{"formula": "TbWN3", "sg": "Iba2", "xc": "r²SCAN", "average volume per atom [A^3/atom]": 13.5}
{"formula": "CdMg5O6", "sg": "C2/m, no. 12", "xc": "r²SCAN", "average volume per atom [A^3/atom]": 10.0}